compound	symmetry	case	functional	remark	result
PtAl2	Fm-3m, No. 225	interstitial P (P_i) diffusion, in its equilibrium configuration P kicks out a host Pt atom and occupies its site	r2SCAN+rVV10 on rescaled r2SCAN geometries	not checked against measurements; the lowest interstitial has a host atom off its site, which may take a high barrier to reach; in the undisturbed crystal it would dissolve less, bind to vacancies much more strongly and perhaps move faster; reaching this path from the most stable site may cost more	migration barrier for diffusion in three dimensions (without zero-point energy) 2.32 eV; migration barrier for diffusion in three dimensions (with zero-point energy from r2SCAN) 2.32 eV
Ni3Si	Pm-3m, No. 221	interstitial P (P_i) diffusion, via a kick-out step in which P replaces a lattice Ni atom	DFT-r2SCAN	not checked against measurements; the small cell strains the interstitial, raising its energy; the small cell strains the saddle, raising its energy; one hop wasn't confirmed by a DFT saddle, so a barrier may be higher	migration barrier for diffusion in three dimensions (without zero-point energy) 0.55 eV; migration barrier for diffusion in three dimensions (with zero-point energy) 0.52 eV
Au	Fm-3m	C migration by the interstitial mechanism	PBEsol on rescaled r2SCAN geometries	the same calculation in r2SCAN missed its lab check on diffusivities	migration barrier for diffusion in three dimensions (without zero-point energy) 0.59 eV; migration barrier for diffusion in three dimensions (with zero-point energy from r2SCAN) 0.55 eV
Zr	P63/mmc, No. 194	interstitial F (F_i) diffusion	PBEsol on rescaled r2SCAN geometries	not checked against measurements	migration barrier for diffusion in three dimensions (without zero-point energy) 1.21 eV; migration barrier for diffusion in three dimensions (with zero-point energy from r2SCAN) 1.21 eV
TiSi	Pnma, No. 62	interstitial P (P_i) diffusion	DFT-r2SCAN	not checked against measurements	migration barrier for diffusion in three dimensions (without zero-point energy) 2.21 eV; migration barrier for diffusion in three dimensions (with zero-point energy) 2.20 eV
ZrSi2	Cmcm, No. 63	interstitial C (C_i) diffusion	DFT-r2SCAN	not checked against measurements; the barrier for three-dimensional diffusion is at rougher settings; one hop wasn't confirmed by a DFT saddle, so a barrier may be higher	migration barrier for diffusion in three dimensions (without zero-point energy) 1.61 eV; migration barrier for diffusion in three dimensions (with zero-point energy) 1.55 eV
CoAl	Pm-3m, No. 221	interstitial Ar (Ar_i) diffusion	RPBE on rescaled r2SCAN geometries	not checked against measurements; run without spin, though r2SCAN would give the crystal moments; the small cell strains the interstitial, raising its energy; the small cell strains the saddle, raising its energy	migration barrier for diffusion in three dimensions (without zero-point energy) 0.26 eV; migration barrier for diffusion in three dimensions (with zero-point energy from r2SCAN) 0.24 eV
OsAl	Pm-3m	I migration by the interstitial mechanism, at rest I takes a site of Al and pushes that atom out	DFT-r2SCAN	not checked against measurements; the lowest interstitial has a host atom off its site, which may take a high barrier to reach; the small cell strains the interstitial, raising its energy; the small cell strains the saddle, raising its energy; reaching this path from the most stable site may cost more	migration barrier for diffusion in three dimensions (without zero-point energy) 1.18 eV; migration barrier for diffusion in three dimensions (with zero-point energy) 1.18 eV
Al3Sc	Pm-3m, No. 221	interstitial Br (Br_i) diffusion, in its equilibrium configuration Br kicks out a host Al atom and occupies its site	r2SCAN+rVV10 on rescaled r2SCAN geometries	not checked against measurements; the small cell strains the saddle, raising its energy	migration barrier for diffusion in three dimensions (without zero-point energy) 1.51 eV; migration barrier for diffusion in three dimensions (with zero-point energy from r2SCAN) 1.52 eV
Co	P63/mmc, No. 194	interstitial S (S_i) diffusion, FM spin configuration	r2SCAN on rescaled RPBE geometries	not checked against measurements; this functional tends to overestimate metals' moments	migration barrier for diffusion in three dimensions (without zero-point energy) 0.90 eV; migration barrier for diffusion in three dimensions (with zero-point energy from RPBE) 0.89 eV
Ti	P63/mmc, No. 194	interstitial S (S_i) diffusion	r2SCAN+rVV10 on rescaled r2SCAN geometries	not checked against measurements	migration barrier for diffusion in three dimensions (without zero-point energy) 1.54 eV; migration barrier for diffusion in three dimensions (with zero-point energy from r2SCAN) 1.52 eV
Ti5Si3	P63/mcm, No. 193	interstitial S (S_i) diffusion	RPBE on rescaled r2SCAN geometries	not checked against measurements; a lower path may have been missed	migration barrier for diffusion in three dimensions (without zero-point energy) 5.76 eV; migration barrier for diffusion in three dimensions (with zero-point energy from r2SCAN) 5.74 eV
Ti2AlC	P63/mmc, No. 194	interstitial P (P_i) diffusion	RPBE on rescaled r2SCAN geometries	not checked against measurements	migration barrier for diffusion in three dimensions (without zero-point energy) 5.02 eV; migration barrier for diffusion in three dimensions (with zero-point energy from r2SCAN) 5.02 eV
Ta2N	P-31m	B migration by the interstitial mechanism, at rest B takes a site of N and pushes that atom out	DFT-r2SCAN	not checked against measurements; the lowest interstitial has a host atom off its site, which may take a high barrier to reach; in the undisturbed crystal it would dissolve less, bind to vacancies more strongly and perhaps move faster; reaching this path from the most stable site may cost more	migration barrier for diffusion in three dimensions (without zero-point energy) 3.58 eV; migration barrier for diffusion in three dimensions (with zero-point energy) 3.53 eV
TaB2	P6/mmm, No. 191	interstitial Cl (Cl_i) diffusion	PBEsol on rescaled r2SCAN geometries	not checked against measurements; the real crystal is probably full of vacancies, unlike this ideal one; the small cell strains the interstitial, raising its energy; the small cell strains the saddle, raising its energy	migration barrier for diffusion in three dimensions (without zero-point energy) 1.16 eV; migration barrier for diffusion in three dimensions (with zero-point energy from r2SCAN) 1.14 eV
CoSi2	Fm-3m, No. 225	interstitial Ar (Ar_i) diffusion, in its equilibrium configuration Ar kicks out a host Co atom and occupies its site	r2SCAN+rVV10 on rescaled r2SCAN geometries	not checked against measurements; the small cell strains the saddle, raising its energy; an unconverged hop may be higher; a lower path may have been missed	migration barrier for diffusion in three dimensions (without zero-point energy) 3.10 eV; migration barrier for diffusion in three dimensions (with zero-point energy from r2SCAN) 3.09 eV